Relaxed structures from a DFT study of interstitial H near the interface of HfO2 on Ga-terminated GaAs(001)

They can include metastable forms and reference structures, such as a clean host or a free molecule. Learned potentials proposed many of the starting structures, and made any amorphous part.

A periodic cell (As40Ga48H3Hf38O87, charge -1), relaxed in r2SCAN:
216
Lattice="11.3358 0 0 0 11.3358 0 0.2078 -0.655 27.7449" pbc="T T T"
Ga 5.548 8.293 0.214
Ga 3.378 10.839 0.194
Ga 8.33 0.324 0.253
Ga 11.097 3.05 0.372
Ga 2.534 5.524 0.447
Ga 5.915 2.659 0.462
Ga 0.409 8.148 0.583
Ga 8.69 5.59 0.772
As 7.21 9.753 1.55
As 4.347 1.259 1.67
As 4.234 6.871 1.742
As 9.963 1.368 1.75
As 1.682 9.817 1.761
As 1.375 4.056 1.908
As 7.178 4.137 1.942
As 10.15 7.023 2.033
Ga 0.141 11.245 3.086
Ga 5.817 11.159 3.073
Ga 2.937 2.649 3.166
Ga 5.717 5.589 3.218
Ga 2.931 8.33 3.232
Ga 8.61 8.508 3.179
Ga 8.61 2.709 3.287
Ga 0.131 5.541 3.402
As 1.507 1.279 4.598
As 7.169 1.253 4.603
As 4.327 4.122 4.603
As 7.177 7.026 4.582
As 4.372 9.798 4.572
As 10.057 9.878 4.592
As 9.992 4.125 4.718
As 1.562 6.975 4.732
Ga 8.62 -0.092 6.036
Ga 5.77 2.711 6.004
Ga 8.551 5.585 6.044
Ga 0.092 8.425 6.041
Ga 5.767 8.41 6.021
Ga 2.933 11.193 6.005
Ga 0.11 2.697 6.052
Ga 2.969 5.537 6.088
As 4.348 1.3 7.407
As 1.522 4.118 7.449
As 9.99 7.001 7.43
As 7.181 9.824 7.429
As 10.021 1.312 7.484
As 7.159 4.144 7.472
As 4.374 6.99 7.477
As 1.508 9.819 7.481
Ga 5.763 -0.091 8.841
Ga 2.969 2.723 8.836
Ga 0.076 5.552 8.807
Ga 8.567 8.405 8.844
Ga 0.084 -0.103 8.917
Ga 8.604 2.734 8.898
Ga 5.765 5.579 8.913
Ga 2.927 8.391 8.897
As 1.487 6.912 10.245
As 1.57 1.338 10.261
As 7.163 1.303 10.293
As 4.33 4.144 10.295
As 10.023 4.189 10.29
As 7.181 7.025 10.31
As 4.364 9.845 10.282
As 9.925 9.82 10.28
Ga 0.203 2.801 11.642
Ga 11.339 8.321 11.572
Ga 2.964 -0.061 11.71
Ga 5.766 2.741 11.699
Ga 2.879 5.518 11.734
Ga 8.606 5.619 11.714
Ga 5.765 8.459 11.739
Ga 8.474 -0.162 11.784
As 10.084 1.357 12.899
As 1.486 9.706 12.857
As 4.321 7.004 13.033
As 7.168 4.226 13.121
As 4.369 1.389 13.178
As 9.953 7.032 13.169
As 1.501 4.13 13.261
As 7.039 9.804 13.341
Ga 11.15 10.886 14.07
Ga 8.585 2.631 14.258
Ga 2.777 8.305 14.382
Ga 5.571 5.519 14.476
Ga 0.251 5.854 14.511
Ga 3.256 3.023 14.647
Ga 5.991 0.333 14.694
Ga 8.68 8.519 14.701
O 7.598 1.239 14.907
O 9.784 9.981 14.95
O 1.637 6.984 15.067
O 4.292 4.42 15.305
H 3.359 9.289 15.416
O 0.552 -0.127 15.729
O 9 2.986 16.053
O 3.098 2.067 16.166
O 5.922 6.15 16.169
O 11.045 5.461 16.258
O 8.203 7.831 16.37
O 5.802 0.879 16.478
O 10.889 8.136 16.479
O 5.46 9.179 16.829
Hf 1.626 0.956 17.017
Hf 7.81 1.46 17.032
Hf 10.467 10.192 16.963
O 0.73 2.797 17.093
Hf 1.404 7.045 17.135
O 3.299 -0.183 17.155
O 8.735 -0.194 17.22
O 3.464 7.308 17.183
Hf 10.373 3.843 17.286
Hf 4.227 5.295 17.266
Hf 6.367 7.633 17.504
O 2.19 5.165 17.603
O 1.663 9.014 17.781
Hf 9.705 7.334 17.882
Hf 3.76 9.376 17.905
Hf 4.52 1.42 17.957
O 11.345 0.31 18.182
O 4.07 3.51 18.268
O 9.229 5.324 18.314
O 6.528 1.982 18.648
O 9.137 2.331 18.572
O 5.354 6.12 18.684
O 10.282 9.158 18.744
Hf 1.965 3.584 18.845
O 0.188 6.941 18.834
O 2.454 1.562 18.922
O 7.899 7.827 18.898
O 4.886 -0.12 19.187
O 11.241 3.878 19.18
O 5.05 8.502 19.34
Hf 0.872 8.931 19.683
Hf 10.538 1.118 19.854
O 2.713 10.051 20.009
O 2.506 7.324 20.07
Hf 9.599 4.71 20.204
Hf 7.623 2.132 20.32
O 8.773 0.453 20.457
Hf 4.501 6.828 20.532
O 2.253 4.58 20.569
O 0.191 10.707 20.663
O 7.668 4.125 20.8
Hf 7.909 8.063 20.848
Hf 4.875 10.02 20.81
O 0.723 1.835 21.024
Hf 2.237 0.398 21.148
O 9.703 2.763 21.088
O 4.968 4.924 21.124
O 9.243 6.546 21.114
O 6.768 9.721 21.315
O 6.447 6.855 21.404
O 11.135 5.088 21.549
Hf 1.464 6.352 21.544
O 0.439 8.145 21.533
O 9.234 9.406 21.646
O 3.232 2.117 21.712
O 6.692 1.17 21.859
O 4.353 8.383 21.964
O 4.151 -0.048 22.131
H 5.205 3.119 22.213
Hf 3.488 4.006 22.173
Hf 8.076 -0.378 22.322
Hf 11.309 3.129 22.447
Hf 6.587 4.905 22.392
O 3.236 6.203 22.463
Hf 11.058 9.821 22.642
O 1.613 10.703 22.753
Hf 10.019 6.279 23.101
O 9.908 0.178 23.175
O 1.691 3.891 23.212
Hf 4.845 1.553 23.255
O 7.97 6.096 23.361
O 0.672 6.421 23.549
O 9.964 4.207 23.577
O 6.693 3.134 23.713
O 10.071 8.293 23.729
Hf 4.168 7.611 23.856
O 0.368 1.956 24.016
O 5.527 5.611 24.028
O 7.7 10.219 24.121
O 3.959 3.387 24.213
O 4.38 9.768 24.417
O 3.006 1.101 24.493
O 2.331 8.285 24.54
O 6.056 7.977 24.585
Hf 2.469 10.406 24.677
O 5.946 0.74 24.794
O 11.508 10.192 24.776
Hf 1.991 2.873 25.041
Hf 10.603 0.691 25.16
O 3.364 6.117 25.275
O 9.648 6.279 25.298
Hf 7.428 6.485 25.301
Hf 6.168 9.86 25.29
O 9.207 2.138 25.395
Hf 7.193 2.344 25.414
Hf 1.417 6.551 25.426
Hf 9.914 4.23 25.595
O 0.656 4.571 25.6
Hf 9.901 8.761 25.637
O 7.85 4.406 25.723
Hf 4.758 4.663 25.691
O 8.008 8.302 26.159
O 0.553 1.773 26.47
O 9.595 10.647 26.488
O 11.435 7.9 26.568
O 2.486 10.599 26.612
O 5.739 3.051 26.691
O 3.113 3.844 26.668
O 5.872 6.213 26.696
O 5.104 9.252 27.176
O 7.3 0.863 27.266
O 1.789 6.296 27.546
O 10.084 3.756 27.624
H 8.218 6.017 27.622

A periodic cell (As40Ga48H3Hf38O87, charge -1), relaxed in r2SCAN:
216
Lattice="11.3358 0 0 0 11.3358 0 0.2078 -0.655 27.7449" pbc="T T T"
Ga 5.924 2.407 0.09
Ga 8.274 0.084 0.239
Ga 5.519 8.24 0.217
Ga 3.348 10.776 0.242
Ga 11.174 2.908 0.382
Ga 2.58 5.473 0.443
Ga 0.422 8.07 0.583
Ga 8.768 5.368 0.777
As 4.378 1.223 1.62
As 7.19 9.618 1.604
As 9.914 1.264 1.706
As 4.241 6.807 1.75
As 7.121 3.934 1.76
As 1.657 9.744 1.779
As 1.41 3.989 1.897
As 10.103 6.954 1.981
Ga 2.968 2.585 3.147
Ga 5.737 5.448 3.133
Ga 5.814 11.109 3.054
Ga 0.099 11.177 3.078
Ga 8.578 2.631 3.231
Ga 2.931 8.267 3.239
Ga 8.591 8.403 3.215
Ga 0.112 5.471 3.359
As 1.504 1.216 4.566
As 7.166 1.19 4.596
As 4.343 4.054 4.591
As 7.162 6.897 4.561
As 4.369 9.747 4.562
As 10.046 9.8 4.597
As 9.969 4.053 4.673
As 1.54 6.907 4.71
Ga 0.105 2.64 6.021
Ga 5.777 2.651 6.006
Ga 8.555 5.507 6.042
Ga 5.764 8.333 5.994
Ga 0.092 8.363 6.046
Ga 2.923 11.139 5.996
Ga 8.614 11.184 6.037
Ga 2.967 5.481 6.067
As 4.341 1.248 7.403
As 1.514 4.067 7.433
As 9.984 6.943 7.428
As 7.17 9.76 7.418
As 10.021 1.266 7.477
As 7.16 4.086 7.481
As 4.364 6.94 7.47
As 1.505 9.77 7.483
Ga 5.759 -0.14 8.84
Ga 2.966 2.682 8.832
Ga 0.08 5.509 8.81
Ga 8.567 8.359 8.845
Ga 0.085 -0.14 8.92
Ga 8.61 2.688 8.91
Ga 5.767 5.539 8.914
Ga 2.93 8.353 8.904
As 1.57 1.308 10.271
As 7.158 1.265 10.3
As 4.329 4.106 10.295
As 10.024 4.158 10.305
As 1.484 6.88 10.254
As 7.179 6.991 10.321
As 4.362 9.814 10.298
As 9.92 9.787 10.282
Ga 11.34 8.301 11.585
Ga 2.967 -0.08 11.733
Ga 5.767 2.718 11.717
Ga 0.21 2.779 11.658
Ga 2.889 5.492 11.739
Ga 8.608 5.595 11.738
Ga 8.474 -0.19 11.797
Ga 5.774 8.438 11.757
As 10.08 1.34 12.91
As 1.479 9.693 12.878
As 4.323 6.982 13.041
As 4.373 1.381 13.214
As 7.164 4.212 13.154
As 9.955 7.023 13.193
As 1.513 4.118 13.278
As 7.042 9.792 13.369
Ga 11.149 10.883 14.099
Ga 8.591 2.617 14.285
Ga 2.798 8.308 14.393
Ga 5.578 5.536 14.521
Ga 0.275 5.858 14.524
Ga 6.008 0.342 14.736
Ga 3.272 3.038 14.685
Ga 8.69 8.52 14.742
O 7.626 1.222 14.955
O 9.781 9.993 14.991
O 1.641 7.008 15.093
O 4.293 4.446 15.35
H 3.422 9.296 15.393
O 0.542 -0.091 15.757
O 9.014 2.994 16.077
O 3.111 2.092 16.21
O 5.906 6.203 16.212
O 11.065 5.468 16.263
O 8.197 7.852 16.418
O 5.81 0.927 16.512
O 10.872 8.16 16.525
O 5.455 9.226 16.92
Hf 10.464 10.229 17.003
Hf 1.617 0.982 17.051
Hf 7.821 1.491 17.088
O 0.753 2.834 17.113
O 3.293 -0.152 17.175
Hf 1.395 7.089 17.162
O 3.449 7.363 17.232
O 8.728 -0.174 17.277
Hf 10.386 3.869 17.297
Hf 4.218 5.353 17.304
O 2.185 5.207 17.639
Hf 6.371 7.684 17.564
O 1.64 9.068 17.793
Hf 9.694 7.373 17.938
Hf 4.516 1.464 17.973
Hf 3.741 9.437 18.001
O 11.327 0.368 18.218
O 4.072 3.555 18.295
O 9.239 5.354 18.316
O 9.142 2.359 18.612
O 6.528 2.011 18.702
O 5.327 6.185 18.74
O 10.277 9.206 18.789
Hf 1.974 3.62 18.872
O 0.191 6.976 18.87
O 2.459 1.595 18.956
O 7.906 7.913 18.957
O 4.868 -0.101 19.189
O 11.254 3.903 19.195
O 5.046 8.589 19.445
Hf 0.859 8.996 19.7
Hf 10.51 1.186 19.907
O 2.675 10.119 19.988
O 2.518 7.409 20.081
Hf 9.615 4.73 20.207
Hf 7.521 2.145 20.431
O 8.746 0.54 20.582
O 2.273 4.65 20.591
Hf 4.497 6.901 20.586
O 0.197 10.779 20.686
O 7.691 4.179 20.804
Hf 7.994 8.134 20.921
Hf 5.013 10.152 20.871
Hf 2.227 0.43 21.121
O 0.757 1.914 21.056
O 9.715 2.815 21.132
O 9.285 6.568 21.089
O 5.018 4.903 21.24
O 6.453 6.921 21.317
Hf 1.46 6.425 21.529
O 0.42 8.182 21.534
O 6.816 9.7 21.494
O 6.362 0.959 21.631
O 3.479 2.245 21.639
O 11.154 5.118 21.575
O 9.26 9.508 21.719
O 4.414 8.466 22.021
O 3.977 -0.086 22.155
Hf 3.454 4.128 22.221
Hf 6.688 5.128 22.349
Hf 8.057 -0.277 22.48
Hf 11.269 3.167 22.488
O 3.246 6.295 22.455
Hf 11.081 9.873 22.686
O 1.593 10.776 22.776
Hf 10.067 6.334 23.116
Hf 4.695 1.477 23.227
O 6.268 3.175 23.17
O 1.68 3.907 23.218
O 9.985 0.17 23.259
H 8.127 1.575 23.252
O 8.004 6.463 23.283
O 9.941 4.278 23.62
O 0.73 6.46 23.56
O 10.162 8.332 23.767
Hf 4.247 7.737 23.913
O 5.586 5.766 24.014
O 0.336 2.015 24.064
O 3.955 3.441 24.165
O 7.758 10.22 24.268
O 2.995 1.15 24.475
O 4.406 9.9 24.489
O 5.982 0.806 24.626
O 2.387 8.331 24.596
Hf 2.443 10.439 24.724
Hf 7.29 2.471 24.801
O 6.068 8.127 24.768
O 0.232 10.234 24.848
Hf 1.973 2.912 25.066
Hf 10.584 0.714 25.199
O 7.715 4.453 25.184
O 3.439 6.135 25.28
O 9.658 6.324 25.272
Hf 7.42 6.629 25.252
Hf 1.494 6.568 25.426
Hf 6.185 10.103 25.433
O 9.186 2.212 25.494
O 0.635 4.578 25.604
Hf 4.859 4.669 25.64
Hf 9.882 4.322 25.67
Hf 9.968 8.765 25.674
O 8.137 8.258 26.299
O 5.912 2.9 26.386
O 0.648 1.72 26.464
O 9.666 10.631 26.541
O 3.223 3.843 26.649
O 11.512 7.875 26.567
O 2.526 10.667 26.647
O 5.98 6.141 26.725
O 7.009 0.213 27.1
H 8.513 5.456 27.207
O 5.024 9.161 27.221
O 1.817 6.235 27.543
O 10.223 3.634 27.625

A periodic cell (As40Ga48H3Hf38O87, charge +1), relaxed in r2SCAN:
216
Lattice="11.3358 0 0 0 11.3358 0 0.2078 -0.655 27.7449" pbc="T T T"
Ga 5.57 8.237 0.208
Ga 8.382 0.29 0.251
Ga 3.392 10.806 0.252
Ga 5.951 2.616 0.395
Ga 11.212 2.954 0.379
Ga 2.63 5.49 0.46
Ga 0.479 8.084 0.538
Ga 8.798 5.488 0.808
As 7.235 9.728 1.528
As 4.398 1.24 1.657
As 10.01 1.328 1.745
As 4.282 6.84 1.748
As 1.7 9.761 1.759
As 1.441 4.027 1.899
As 7.2 4.09 1.906
As 10.171 7.029 1.991
Ga 5.85 11.137 3.075
Ga 0.169 11.207 3.102
Ga 2.989 2.625 3.177
Ga 5.768 5.552 3.224
Ga 2.967 8.306 3.245
Ga 8.628 8.501 3.179
Ga 8.644 2.683 3.281
Ga 0.149 5.518 3.373
As 7.199 1.235 4.595
As 1.541 1.258 4.589
As 4.362 4.104 4.604
As 7.21 7.008 4.572
As 4.401 9.785 4.568
As 10.077 9.856 4.595
As 10.018 4.111 4.701
As 1.575 6.949 4.713
Ga 8.641 -0.104 6.045
Ga 0.137 2.685 6.046
Ga 5.8 2.694 6.012
Ga 8.58 5.572 6.045
Ga 0.116 8.405 6.045
Ga 5.792 8.392 6.019
Ga 2.96 11.18 6.013
Ga 2.984 5.522 6.085
As 4.367 1.295 7.413
As 1.536 4.113 7.45
As 10.007 6.994 7.432
As 7.191 9.817 7.427
As 10.042 1.312 7.479
As 7.177 4.141 7.469
As 4.386 6.982 7.468
As 1.529 9.809 7.478
Ga 2.983 2.724 8.844
Ga 0.089 5.551 8.816
Ga 8.58 8.405 8.844
Ga 0.107 -0.102 8.911
Ga 5.774 -0.099 8.851
Ga 8.618 2.736 8.896
Ga 5.769 5.571 8.913
Ga 2.95 8.388 8.899
As 1.503 6.92 10.248
As 1.584 1.34 10.269
As 7.174 1.309 10.291
As 4.337 4.144 10.313
As 10.024 4.194 10.295
As 7.17 7.038 10.303
As 9.936 9.834 10.268
As 4.364 9.853 10.299
Ga 0.199 2.798 11.637
Ga 11.364 8.354 11.554
Ga 2.973 -0.046 11.739
Ga 5.769 2.726 11.713
Ga 2.881 5.529 11.749
Ga 8.583 5.63 11.699
Ga 8.498 -0.138 11.776
Ga 5.775 8.478 11.753
As 10.09 1.372 12.926
As 1.453 9.761 12.888
As 7.165 4.22 13.121
As 4.309 7.036 13.054
As 9.955 7.064 13.112
As 4.396 1.376 13.235
As 1.499 4.104 13.265
As 7.065 9.85 13.335
Ga 11.16 10.954 14.173
Ga 8.6 2.656 14.281
Ga 5.511 5.462 14.431
Ga 0.217 5.845 14.428
Ga 2.735 8.337 14.375
Ga 8.749 8.589 14.625
Ga 3.22 2.97 14.692
Ga 6.037 0.34 14.781
O 7.612 1.301 15.011
O 1.558 7.017 14.992
O 9.749 10.096 15.055
O 4.205 4.423 15.321
H 3.21 9.355 15.461
O 0.556 -0.081 15.854
O 9.067 3.038 16.061
O 5.877 6.099 16.122
O 3.129 2.007 16.233
O 11.042 5.529 16.237
O 8.179 7.769 16.205
O 10.797 8.184 16.456
O 5.866 0.849 16.594
O 5.371 9.155 16.731
Hf 1.277 7.02 17.042
O 3.315 7.307 17.029
Hf 7.851 1.586 17.111
Hf 10.452 10.23 17.062
Hf 1.642 0.936 17.196
O 0.809 2.786 17.199
Hf 4.158 5.362 17.238
Hf 10.459 3.86 17.292
Hf 6.394 7.65 17.284
O 3.395 -0.146 17.43
O 8.78 -0.074 17.442
O 2.144 5.204 17.671
O 1.494 9.004 17.727
Hf 9.621 7.246 17.76
Hf 3.619 9.269 17.771
Hf 4.559 1.6 17.952
O 4.069 3.621 18.291
O 9.181 5.264 18.275
O 11.368 0.294 18.376
O 6.569 2.329 18.57
O 9.367 2.43 18.551
O 5.231 6.418 18.597
O 7.845 7.784 18.729
O 11.432 6.94 18.778
O 10.102 9.076 18.803
Hf 1.967 3.627 18.948
O 2.531 1.638 19.039
O 11.305 4.07 19.201
O 4.858 8.884 19.348
Hf 0.709 8.827 19.638
O 5.138 0.636 19.665
O 2.556 10.035 19.833
Hf 10.172 1.189 19.936
O 2.405 7.335 20.037
Hf 9.498 4.527 20.162
Hf 4.433 7.113 20.441
Hf 6.548 1.98 20.596
Hf 8.032 8.292 20.626
O 8.281 0.845 20.652
O 11.323 10.613 20.718
O 7.551 3.887 20.845
O 2.264 4.445 20.803
Hf 1.909 0.177 20.943
O 0.737 1.825 20.927
Hf 4.905 10.323 20.899
O 5.003 5.188 20.985
O 6.845 9.802 21.008
O 8.876 6.316 21.122
O 9.904 2.805 21.184
O 6.428 7.228 21.198
Hf 1.437 6.295 21.507
O 0.203 7.977 21.489
O 11.033 5.142 21.552
O 9.163 9.511 21.728
O 3.615 0.316 21.93
O 5.004 2.703 21.875
Hf 6.801 5.431 21.93
O 4.332 8.611 21.942
O 6.023 0.38 22.119
Hf 0.256 3.196 22.307
O 3.263 6.369 22.388
Hf 7.963 -0.254 22.508
Hf 3.888 4.299 22.457
Hf 10.982 9.776 22.661
O 1.559 10.445 22.689
Hf 9.992 6.343 23.058
O 2.027 3.754 23.228
O 9.908 0.127 23.275
H 9.112 3.481 23.265
Hf 4.646 1.247 23.441
O 7.938 6.31 23.4
O 7.568 1.808 23.454
O 9.877 4.042 23.509
O 0.683 6.311 23.527
O 5.521 5.172 23.605
Hf 4.119 7.716 23.787
O 10.075 8.262 23.776
O 0.338 2.04 23.953
O 7.597 10.112 24.208
O 4.172 3.124 24.305
O 4.315 9.839 24.261
O 2.819 0.987 24.471
O 2.332 8.214 24.617
O 5.928 7.848 24.674
Hf 2.321 10.304 24.708
O 0.2 10.156 24.83
O 5.736 0.601 25.048
Hf 10.67 0.705 25.132
Hf 2.025 2.808 25.097
O 3.445 5.977 25.051
O 9.693 6.127 25.195
Hf 6.014 9.857 25.318
Hf 7.324 2.094 25.361
O 7.768 4.208 25.353
Hf 1.495 6.42 25.393
Hf 7.509 6.442 25.35
O 0.642 4.456 25.501
O 9.333 2.1 25.635
Hf 9.913 4.163 25.683
Hf 4.882 4.554 25.651
Hf 9.958 8.759 25.691
O 8.136 8.136 26.23
O 0.695 1.72 26.448
O 11.473 7.789 26.518
O 9.64 10.628 26.474
O 5.809 2.972 26.608
O 3.196 3.854 26.627
O 2.561 10.527 26.608
O 5.932 6.087 26.665
O 7.371 0.823 27.213
O 5.087 9.176 27.163
H 8.461 5.609 27.279
O 1.853 6.216 27.477
O 10.238 3.71 27.648

A periodic cell (As40Ga48H3Hf38O87, charge +1), relaxed in r2SCAN:
216
Lattice="11.3358 0 0 0 11.3358 0 0.2078 -0.655 27.7449" pbc="T T T"
Ga 5.545 8.229 0.23
Ga 8.372 0.28 0.262
Ga 3.376 10.808 0.265
Ga 5.952 2.615 0.404
Ga 11.159 3.017 0.358
Ga 2.634 5.48 0.474
Ga 0.489 8.075 0.56
Ga 8.773 5.51 0.744
As 7.221 9.725 1.537
As 4.389 1.243 1.66
As 10 1.351 1.735
As 4.275 6.832 1.771
As 1.694 9.766 1.773
As 1.415 4.03 1.898
As 7.21 4.097 1.896
As 10.162 7.012 1.979
Ga 5.842 11.141 3.079
Ga 0.158 11.224 3.094
Ga 2.973 2.627 3.171
Ga 5.776 5.546 3.224
Ga 8.63 8.493 3.169
Ga 8.636 2.689 3.278
Ga 2.961 8.31 3.257
Ga 0.138 5.524 3.374
As 7.192 1.241 4.595
As 1.533 1.262 4.591
As 4.354 4.106 4.599
As 7.21 7.01 4.573
As 4.397 9.789 4.575
As 10.07 9.862 4.586
As 10.011 4.114 4.703
As 1.565 6.953 4.717
Ga 8.636 -0.101 6.038
Ga 0.131 2.69 6.045
Ga 5.792 2.698 6.008
Ga 8.577 5.576 6.044
Ga 0.109 8.414 6.04
Ga 5.791 8.394 6.018
Ga 2.954 11.185 6.012
Ga 2.981 5.526 6.08
As 4.362 1.3 7.412
As 1.533 4.118 7.448
As 10.004 7 7.431
As 7.189 9.822 7.426
As 10.037 1.315 7.476
As 7.172 4.145 7.466
As 4.383 6.985 7.466
As 1.524 9.814 7.477
Ga 5.771 -0.094 8.846
Ga 2.979 2.729 8.84
Ga 0.088 5.559 8.811
Ga 8.578 8.41 8.84
Ga 0.104 -0.095 8.907
Ga 8.614 2.74 8.891
Ga 5.767 5.576 8.907
Ga 2.946 8.393 8.894
As 1.499 6.926 10.248
As 1.581 1.346 10.267
As 7.171 1.314 10.287
As 4.335 4.15 10.308
As 10.024 4.2 10.291
As 7.17 7.042 10.3
As 9.935 9.839 10.264
As 4.36 9.858 10.294
Ga 0.199 2.806 11.634
Ga 11.361 8.362 11.553
Ga 2.97 -0.041 11.734
Ga 5.764 2.733 11.705
Ga 2.881 5.534 11.742
Ga 8.587 5.637 11.693
Ga 5.771 8.481 11.741
Ga 8.498 -0.133 11.766
As 10.091 1.376 12.921
As 1.451 9.768 12.89
As 4.308 7.043 13.047
As 7.165 4.227 13.111
As 9.952 7.073 13.114
As 4.396 1.38 13.229
As 1.504 4.111 13.265
As 7.062 9.853 13.324
Ga 11.155 10.957 14.173
Ga 8.591 2.655 14.265
Ga 5.521 5.476 14.421
Ga 0.23 5.862 14.417
Ga 2.743 8.35 14.372
Ga 8.738 8.601 14.623
Ga 3.227 2.971 14.69
Ga 6.044 0.341 14.762
O 7.615 1.302 15.012
O 1.571 7.027 14.995
O 9.737 10.108 15.057
O 4.229 4.418 15.312
H 3.225 9.357 15.464
O 0.551 -0.084 15.859
O 9.054 3.05 16.044
O 5.878 6.13 16.112
O 3.135 2.001 16.232
O 11.046 5.542 16.223
O 8.173 7.805 16.221
O 10.806 8.197 16.447
O 5.865 0.848 16.579
O 5.377 9.171 16.762
Hf 1.284 7.027 17.041
O 3.33 7.314 17.039
Hf 7.847 1.597 17.112
O 0.808 2.788 17.144
Hf 10.442 10.238 17.059
Hf 1.622 0.943 17.2
Hf 10.472 3.855 17.239
Hf 4.171 5.367 17.216
Hf 6.391 7.659 17.31
O 3.371 -0.148 17.431
O 8.77 -0.06 17.451
O 2.159 5.205 17.63
Hf 9.623 7.266 17.746
O 1.501 9.001 17.739
Hf 3.617 9.266 17.79
Hf 4.542 1.581 17.91
O 9.189 5.27 18.241
O 4.085 3.612 18.258
O 11.35 0.307 18.379
O 9.387 2.446 18.536
O 6.549 2.291 18.593
O 5.249 6.375 18.606
O 11.422 6.936 18.776
O 7.852 7.756 18.755
O 10.106 9.084 18.789
Hf 2.024 3.653 18.941
O 2.497 1.652 19.052
O 11.358 4.1 19.148
O 4.847 8.822 19.356
O 5.077 0.567 19.631
Hf 0.709 8.832 19.651
Hf 10.155 1.183 19.934
O 2.559 10.047 19.861
O 2.432 7.34 20.041
Hf 9.654 4.605 20.096
Hf 4.456 7.046 20.454
Hf 6.419 1.816 20.588
O 8.26 0.85 20.673
O 2.394 4.502 20.735
Hf 8.006 8.281 20.657
O 11.304 10.597 20.715
O 6.819 9.788 20.946
Hf 4.833 10.256 20.912
Hf 1.871 0.2 20.963
O 0.631 1.812 20.973
O 5.114 5.132 21.01
O 7.571 3.72 21.07
O 9.842 2.871 21.154
O 8.862 6.243 21.156
O 6.425 7.219 21.281
H 8.305 3.222 21.54
O 11.125 5.167 21.477
Hf 1.487 6.312 21.527
O 0.231 7.983 21.487
O 9.142 9.487 21.751
O 3.584 0.297 21.937
O 4.954 2.629 21.854
O 4.312 8.578 21.95
O 5.969 0.297 22.106
Hf 6.841 5.448 22.053
Hf 11.483 3.211 22.406
Hf 3.899 4.255 22.435
O 3.336 6.332 22.383
Hf 7.941 -0.274 22.53
Hf 10.965 9.756 22.683
O 1.525 10.462 22.703
Hf 10.03 6.276 23.085
O 2.006 3.705 23.153
O 9.888 0.111 23.298
Hf 4.626 1.204 23.473
O 7.453 1.726 23.455
O 10.007 4.224 23.487
O 0.733 6.339 23.522
O 7.958 6.386 23.466
O 5.554 5.121 23.635
Hf 4.116 7.704 23.811
O 10.103 8.237 23.805
O 0.29 2.061 24.024
O 7.561 10.089 24.204
O 4.149 3.111 24.297
O 4.31 9.841 24.257
O 2.795 0.977 24.472
O 2.343 8.212 24.638
O 5.902 7.83 24.708
Hf 2.311 10.292 24.721
O 0.194 10.135 24.847
O 3.444 5.961 25.041
O 5.698 0.572 25.095
Hf 2.021 2.819 25.1
Hf 10.66 0.669 25.176
O 9.7 6.131 25.288
Hf 5.999 9.836 25.343
Hf 7.303 2.074 25.364
O 7.788 4.205 25.377
Hf 1.498 6.409 25.417
Hf 7.531 6.434 25.424
Hf 9.924 4.112 25.516
O 0.714 4.459 25.508
O 9.298 2.052 25.609
Hf 4.879 4.546 25.664
Hf 9.966 8.722 25.713
O 8.113 8.168 26.245
O 0.682 1.723 26.467
O 11.498 7.789 26.542
O 9.637 10.603 26.494
O 5.811 2.963 26.607
O 3.209 3.84 26.643
O 2.552 10.532 26.615
O 5.896 6.079 26.678
O 7.363 0.813 27.22
O 5.06 9.163 27.183
H 8.279 5.765 27.404
O 1.884 6.225 27.497
O 10.198 3.755 27.559
